[r2SCAN+rVV10] phosphosilicate glass with one P to eight Si (modelled as Si32P4O74), reaction P=O + H2 → P(H)-OH of one molecule with one P=O bond, at one 1.45 Å bond picked for a low product, with the attacked P bonded to 4 O, and the double bond's O to 1 P, in the product (remark: the glass is a bond-switching model): r(P···O), attacked P to double-bond O = 1.58 angstrom, P(attacked)–H(attacking, from the molecule) distance = 1.39 angstrom, r(attacking H···transferred H) = 3.33 angstrom, distance from the double bond's O to the transferred H = 0.99 angstrom